r²SCAN+DMFT at 600 K with a fixed double counting run on cubic Pd₃Rh₄Fe₉ in Pm-3m, cubic, double counting: fixed, bands: r2scan, kelvin: 600 finished: magnetic ions' share of the states at the poorer edge of the gap by DMFT, taken as 0 if there is no gap or a wide band sets it = 0.00 %, mean lasting moment of the Fe atoms by DMFT = 2.69 μB
PBEsol+DMFT at 300 K with a fixed double counting run on LiTi2Co2Rh4Sn3 in P-3m1, double counting: fixed, bands: pbesol, kelvin: 300 finished: magnetic ions' share of the states at the poorer edge of the gap by DMFT, taken as 0 if there is no gap or a wide band sets it = 0.00 %
PBEsol+DMFT at 600 K with a fixed double counting run on La2FeGe4 in Amm2, double counting: fixed, kelvin: 600 finished: magnetic ions' share of the states at the poorer edge of the gap by DMFT, taken as 0 if there is no gap or a wide band sets it = 0.00 %
PBEsol+DMFT at 600 K with a fixed double counting run on cubic SnNbFe₂ in Fm-3m, cubic, double counting: fixed, bands: pbesol, kelvin: 600 finished: magnetic ions' share of the states at the poorer edge of the gap by DMFT, taken as 0 if there is no gap or a wide band sets it = 0.00 %